CdGaSbTe [#31], temperature: 300 | HSE06 hybrid DFT | HSE06 BTE lattice thermal conductivity κ_L in the best-conducting direction at 300 K: 7.30 W/(m K) | Tr(κ_L)/3 of the isotope-pure crystal at 300 K from the phonon Boltzmann equation with HSE06: 6.34 W/(m K) | fraction of the scattering of heat-carrying phonons arising from four-phonon (4ph) processes in an HSE06 Boltzmann transport calculation at 300 K: 15.8 % | Λ_50 at 300 K (phonon BTE, HSE06): 164.6 nm | lattice contribution to the a-axis thermal conductivity at 300 K (HSE06 + BTE): 7.30 W/(m K) | lattice contribution to the thermal conductivity along b at 300 K (Boltzmann transport, HSE06 hybrid functional): 5.22 W/(m K)
Ba4OF6 [#137], temperature: 300 | HSE06 hybrid DFT | HSE06 BTE lattice thermal conductivity κ_L in the best-conducting direction at 300 K: 3.25 W/(m K) | Tr(κ_L)/3 of the isotope-pure crystal at 300 K from the phonon Boltzmann equation with HSE06: 3.09 W/(m K) | fraction of the scattering of heat-carrying phonons arising from four-phonon (4ph) processes in an HSE06 Boltzmann transport calculation at 300 K: 6.3 % | Λ_50 at 300 K (phonon BTE, HSE06): 39.5 nm | lattice contribution to the a-axis thermal conductivity at 300 K (HSE06 + BTE): 3.25 W/(m K) | lattice contribution to the thermal conductivity along b at 300 K (Boltzmann transport, HSE06 hybrid functional): 3.25 W/(m K)
Al4SnO8 [#12] | HSE06 hybrid DFT | HSE06 BTE lattice thermal conductivity κ_L in the best-conducting direction at 300 K: 29.85 W/(m K)
Zn2GeS4 [#121] | HSE06 hybrid DFT | HSE06 BTE lattice thermal conductivity κ_L in the best-conducting direction at 300 K: 17.04 W/(m K)
TlLaSe2 [#166], temperature: 300 | HSE06 hybrid DFT | HSE06 BTE lattice thermal conductivity κ_L in the best-conducting direction at 300 K: 1.15 W/(m K) | Tr(κ_L)/3 of the isotope-pure crystal at 300 K from the phonon Boltzmann equation with HSE06: 1.00 W/(m K) | fraction of the scattering of heat-carrying phonons arising from four-phonon (4ph) processes in an HSE06 Boltzmann transport calculation at 300 K: 25.6 % | Λ_50 at 300 K (phonon BTE, HSE06): 4.1 nm | lattice contribution to the a-axis thermal conductivity at 300 K (HSE06 + BTE): 1.15 W/(m K) | lattice contribution to the thermal conductivity along b at 300 K (Boltzmann transport, HSE06 hybrid functional): 1.15 W/(m K)
monticellite (calcium magnesium orthosilicate), temperature: 300 | HSE06 hybrid DFT | HSE06 BTE lattice thermal conductivity κ_L in the best-conducting direction at 300 K: 6.74 W/(m K) | Tr(κ_L)/3 of the isotope-pure crystal at 300 K from the phonon Boltzmann equation with HSE06: 6.06 W/(m K) | fraction of the scattering of heat-carrying phonons arising from four-phonon (4ph) processes in an HSE06 Boltzmann transport calculation at 300 K: 6.0 % | Λ_50 at 300 K (phonon BTE, HSE06): 22.9 nm | lattice contribution to the a-axis thermal conductivity at 300 K (HSE06 + BTE): 4.44 W/(m K) | lattice contribution to the thermal conductivity along b at 300 K (Boltzmann transport, HSE06 hybrid functional): 6.74 W/(m K); vs expt.: thermal conductivity = 3.18 W/(m K) (monticellite, 298 K)
pseudobrookite Sc2TiO5, temperature: 300 | HSE06 hybrid DFT | HSE06 BTE lattice thermal conductivity κ_L in the best-conducting direction at 300 K: 9.74 W/(m K) | Tr(κ_L)/3 of the isotope-pure crystal at 300 K from the phonon Boltzmann equation with HSE06: 9.39 W/(m K) | fraction of the scattering of heat-carrying phonons arising from four-phonon (4ph) processes in an HSE06 Boltzmann transport calculation at 300 K: 7.3 % | Λ_50 at 300 K (phonon BTE, HSE06): 40.4 nm | lattice contribution to the a-axis thermal conductivity at 300 K (HSE06 + BTE): 9.71 W/(m K) | lattice contribution to the thermal conductivity along b at 300 K (Boltzmann transport, HSE06 hybrid functional): 8.67 W/(m K)
Hg3CdTe4 [#215], temperature: 300 | HSE06 hybrid DFT (remark: k-mesh untested) | HSE06 BTE lattice thermal conductivity κ_L in the best-conducting direction at 300 K: 1.10 W/(m K) | Tr(κ_L)/3 of the isotope-pure crystal at 300 K from the phonon Boltzmann equation with HSE06: 1.11 W/(m K) | lattice contribution to the a-axis thermal conductivity at 300 K (HSE06 + BTE): 1.10 W/(m K) | lattice contribution to the thermal conductivity along b at 300 K (Boltzmann transport, HSE06 hybrid functional): 1.10 W/(m K) | HSE06 κ_ph(300 K) along the crystallographic c axis from the Peierls–Boltzmann equation: 1.10 W/(m K)
double perovskite Ba2NiMoO6 [Fm-3m], temperature: 300 | HSE06 hybrid DFT (remark: without scattering by spins) | HSE06 BTE lattice thermal conductivity κ_L in the best-conducting direction at 300 K: 5.81 W/(m K) | Tr(κ_L)/3 of the isotope-pure crystal at 300 K from the phonon Boltzmann equation with HSE06: 5.88 W/(m K) | lattice contribution to the a-axis thermal conductivity at 300 K (HSE06 + BTE): 5.81 W/(m K) | lattice contribution to the thermal conductivity along b at 300 K (Boltzmann transport, HSE06 hybrid functional): 5.81 W/(m K) | HSE06 κ_ph(300 K) along the crystallographic c axis from the Peierls–Boltzmann equation: 5.81 W/(m K)
Cd2Sn2AsP3 [#5] | HSE06 hybrid DFT | HSE06 BTE lattice thermal conductivity κ_L in the best-conducting direction at 300 K: 15.85 W/(m K)
SrPd3O6 [#65], temperature: 300 | HSE06 hybrid DFT | HSE06 BTE lattice thermal conductivity κ_L in the best-conducting direction at 300 K: 52.09 W/(m K) | Tr(κ_L)/3 of the isotope-pure crystal at 300 K from the phonon Boltzmann equation with HSE06: 48.04 W/(m K) | fraction of the scattering of heat-carrying phonons arising from four-phonon (4ph) processes in an HSE06 Boltzmann transport calculation at 300 K: 5.2 % | Λ_50 at 300 K (phonon BTE, HSE06): 205.9 nm | lattice contribution to the a-axis thermal conductivity at 300 K (HSE06 + BTE): 42.71 W/(m K) | lattice contribution to the thermal conductivity along b at 300 K (Boltzmann transport, HSE06 hybrid functional): 43.43 W/(m K)
ZrSnO4 [#13], temperature: 300 | HSE06 hybrid DFT | HSE06 BTE lattice thermal conductivity κ_L in the best-conducting direction at 300 K: 15.27 W/(m K) | Tr(κ_L)/3 of the isotope-pure crystal at 300 K from the phonon Boltzmann equation with HSE06: 13.82 W/(m K) | fraction of the scattering of heat-carrying phonons arising from four-phonon (4ph) processes in an HSE06 Boltzmann transport calculation at 300 K: 2.5 % | Λ_50 at 300 K (phonon BTE, HSE06): 54.0 nm | lattice contribution to the a-axis thermal conductivity at 300 K (HSE06 + BTE): 14.85 W/(m K) | lattice contribution to the thermal conductivity along b at 300 K (Boltzmann transport, HSE06 hybrid functional): 11.14 W/(m K)
Mg2Si5N8 [#9] | HSE06 hybrid DFT | HSE06 BTE lattice thermal conductivity κ_L in the best-conducting direction at 300 K: 13.51 W/(m K)
Zn2SnGeN4 [#31] | HSE06 hybrid DFT | HSE06 BTE lattice thermal conductivity κ_L in the best-conducting direction at 300 K: 49.95 W/(m K)
AgCuInGaTe4 [#82] | HSE06 hybrid DFT | HSE06 BTE lattice thermal conductivity κ_L in the best-conducting direction at 300 K: 3.81 W/(m K)
CuPt-ordered GaAlAs2 [#160] | HSE06 hybrid DFT | HSE06 BTE lattice thermal conductivity κ_L in the best-conducting direction at 300 K: 46.44 W/(m K)